r²SCAN+U gives a disordered solid solution of LuNi0.125V0.875O3 in Pnma an average magnitude of the local V spin moment (atomic spheres) of 1.42 Bohr magnetons and an average magnitude of the local Ni spin moment (atomic spheres) of 1.67 Bohr magnetons.
HSE06 hybrid DFT predicts that F_O in indium vanadate in Cmcm (Wyckoff site 8f, x = 0, y = 0.25, z = 0.05) has a donor level (+1/0) above Ev of 2.80 eV, a donor level (+1/0) below Ec of 1.91 eV, an acceptor level (0/-1) above Ev of 4.61 eV and an acceptor level (0/-1) below Ec of 0.11 eV.
r2SCAN meta-GGA gives the (11-20) surface of Ba2EuO6Ta in R-3 (terminated by half a layer of O over O) a sphere-integrated magnetic moment of the topmost europium atoms of 5.89 Bohr magnetons.
HSE06 hybrid DFT predicts that H_i in spinel magnesium scandium selenide in Fd-3m has a transition level (+1/-1) above Ev of 1.61 eV and a transition level (+1/-1) below Ec of 0.42 eV.
r2SCAN meta-GGA gives the (111) surface of CuGeRh2 in Fm-3m (terminated by half a layer of Cu over Rh) a WF of 4.55 eV.
r²SCAN with HSE06 band edges predicts that F_O in double perovskite InNbO6Sr2 in P2_1/c (Wyckoff site 4e at 0.26, 0.73, 0.46, growth conditions giving the lowest defect formation energy) (remark: further charges may be stable) has a formation energy with the Fermi level at midgap of 0.09 eV.
r²SCAN+rVV10 predicts that C14H20Co3N22O10 in P-1 has a net moment μ_net of the free-standing layer of 9 μB per formula unit, an out-of-plane distance between a layer's outermost nuclei of 8.71 Å, an interlayer d-spacing of the bulk of 7.29 Å and a shortest interatomic distance between layers of 2.02 Å.
r²SCAN+rVV10 predicts that the (001) surface of Bi3SbSe3 in P21/m (ending in SbSe over 2 Bi) has an outward relaxation of surface Se atoms relative to the slab center of -0.16 Å and an outward relaxation of surface Sb atoms relative to the slab center of 0.04 Å.
r2SCAN meta-GGA predicts that the (001) surface of BaCr(PO4)2 in C2/m (ending in half a plane of Ba over O, from the bulk band edges) has an IP of 3.72 eV.
DD-RSH-CAM predicts that Sn_Be in chalcopyrite As2BeSn (remark: further charges may be stable) has a double donor level (+2/+1) above Ev of 1.23 eV, a double donor level (+2/+1) below Ec of 0.10 eV, a donor level (+1/0) above Ev of 1.31 eV and a donor level (+1/0) below Ec of 0.03 eV.
HSE06 hybrid DFT gives the (010) surface of SrHfO3 in Cmcm (ending in Sr2O2 over O, from the bulk band edges) an IP of 5.09 eV.
r²SCAN with HSE06 band edges gives Ge_Mg in GeMg2S4 in Pnma (site 4a: 0 0 0) (remark: further charges may be stable) an emission FWHM at 300 K for electron capture in charge state +1 of 0.41 eV.